formula  symmetry  case  theory  remark  result
Rb2LiAlF6  No. 164  (11-20) slab, 11.7 Å thick  sX-LDA  -  calculated band gap 7.99 eV
MgLaCuP2  No. 156  (11-20) slab, 8.2 Å thick  GGA-PBEsol  -  ionization energy 3.71 eV
In3Ga3PSb5  Cm  neutral P-on-Sb antisite (site 4 of 5), 36-atom cell, from the pure elements  TM  doubtful: it includes the strain energy of another functional's geometry  defect formation energy -0.18 eV
HgAs2  P-3m1  Al substituting for Hg, 16.7% Al  GGA-PBEsol  -  lattice constant a 3.552 Å; lattice constant c 6.547 Å; mean distance from the doped site to its 6 nearest neighbours 2.961 Å; change in volume per atom 8.101 %
CaCuAsF  P4/nmm  -  r²SCAN  -  lattice constant a 3.793 Å; lattice constant c 9.083 Å; density 5.020 g/cm³; mean distance to the nearest neighbour 2.383 Å; mean distance from Ca to its 4 nearest neighbours 2.318 Å
ordered In0.5Ga0.5S0.5Se0.5  No. 12  lead dopant on a gallium site (PbGa), 1 in every 6 substituted  r2SCAN+D3(BJ)  -  net spin moment of the cell 1 μB; largest spin moment on one atom 0.189 μB
Cs2TaBr6  No. 225  neutral tantalum vacancy defect (VTa), 36-atom cell, μi = μi(pure element)  r²SCAN  -  defect formation energy 3.60 eV
Ba2AuN  No. 166  -  r²SCAN  -  volume 28.2 Å³/atom